trigonal LaScCu2Si2(10-12) surface [P-3m1], top layer Si, then Cu by r2SCAN => electron work function 3.60 eV
tetragonal PrCuSb2(100) surface [P4/nmm], top layer PrCuSb2, then PrCuSb2 by r2SCAN => electron work function 3.92 eV
orthorhombic Sr3Ga4(011) surface [Immm], top layer half a plane of Sr, then Sr and Ga by r2SCAN => electron work function 2.51 eV
Sc3ZrSb4 [Cmmm], (201) surface, ending in Sc3ZrSb4 over Sc3ZrSb4 by r2SCAN+rVV10 => electron work function 4.06 eV
SnMo6Se8 Chevrel phase(01-12) surface, top layer Se, then half a plane of Se and Mo by r2SCAN => electron work function 5.26 eV
orthorhombic Mn3Fe3Ga2(112) surface [Pmmm], top layer Mn3Fe3Ga2, then Mn3Fe3Ga2 by r2SCAN => electron work function 4.55 eV
cubic Sc3GaC(111) surface [Pm-3m], top layer C, then Sc3Ga by r2SCAN => electron work function 4.74 eV
trigonal Nb3VSn2C2(10-11) surface [P3m1], top layer Sn, then Nb and C by r2SCAN => electron work function 3.83 eV
A15 Nb3Ir(100) surface, top layer half a plane of Nb, then Nb2Ir by r2SCAN => electron work function 4.12 eV
monoclinic Pd2Se(010) surface [C2/c], top layer Se, then 2 Pd by r2SCAN => electron work function 5.46 eV
tetragonal LaRhSi3(101) surface [I4mm], top layer Si, then Si and Rh by r2SCAN => electron work function 4.87 eV
tetragonal YbGa2Al2(101) surface [I4/mmm], top layer half a plane of Yb, then Al by r2SCAN => electron work function 3.31 eV